## LiInZr₂S₆ in #141
r2SCAN+rVV10 results
mass per unit volume: 3.70 g/cc
formation energy ΔE_cp relative to the most competing phases: 27 meV per atom
E_coh per atom: 4.97 eV/atom

## Y5GaSiS3 in Cm
r2SCAN meta-GGA results
mass per unit volume: 4.62 g/cc
formation energy ΔE_cp relative to the most competing phases: 39 meV per atom
E_coh per atom: 5.41 eV/atom
DOS(E_F): 0.23 per eV per atom

## ordered Zr₀.₂₅Ti₀.₇₅N in #221
r2SCAN+rVV10 results
mass per unit volume: 5.93 g/cc
formation energy ΔE_cp relative to the most competing phases: 75 meV per atom
E_coh per atom: 6.94 eV/atom
DOS(E_F): 0.41 per eV per atom

## low-temperature phase MnBi in P63/mmc
r2SCAN meta-GGA results
mass per unit volume: 9.01 g/cc
formation energy ΔE_cp relative to the most competing phases: -45 meV per atom
E_coh per atom: 2.80 eV/atom
DOS(E_F): 0.38 per eV per atom
lab value: density 9.013 g/cm³ (low-temperature phase (LTP), calculated from unit cell)

## Sc₆Nb₂₁C₂₆ in #225
DFT-LDA results
mass per unit volume: 7.11 g/cc
formation energy ΔE_cp relative to the most competing phases: 13 meV per atom
DOS(E_F): 0.32 per eV per atom

## BaBiO₃ (barium bismuthate) in #14
r2SCAN meta-GGA results
mass per unit volume: 7.50 g/cc
formation energy ΔE_cp relative to the most competing phases: 70 meV per atom
E_coh per atom: 4.49 eV/atom
lab value: BaBiO3 (orthorhombic): density 7.88 g/cm³

## SrBiAlTiO₆ in #146
r2SCAN meta-GGA results
mass per unit volume: 6.78 g/cc
formation energy ΔE_cp relative to the most competing phases: 46 meV per atom
E_coh per atom: 5.78 eV/atom

## NiHf(BO₃)₂ in #13
r2SCAN+U results
mass per unit volume: 6.05 g/cc
formation energy ΔE_cp relative to the most competing phases: 34 meV per atom

## In (indium) in #164, without spin polarization
r2SCAN+rVV10 results
mass per unit volume: 7.28 g/cc
E_coh per atom: 2.62 eV/atom
DOS(E_F): 0.443 per eV per atom
lab value: In (A6, I4/mmm): density 7.31 g/cm³ (298 K); In (tetragonal, I4/mmm): cohesive energy 2.52 eV per atom

## BaInAsTe in #14
r2SCAN+rVV10 results
mass per unit volume: 5.64 g/cc
formation energy ΔE_cp relative to the most competing phases: 217 meV per atom
E_coh per atom: 3.63 eV/atom

## B2SeS in P3m1
optB86b-vdW results
mass per unit volume: 3.63 g/cc

## Sm₂Ge₂O₇ (samarium pyrogermanate) in #227
r2SCAN meta-GGA results
mass per unit volume: 7.27 g/cc
formation energy ΔE_cp relative to the most competing phases: 30 meV per atom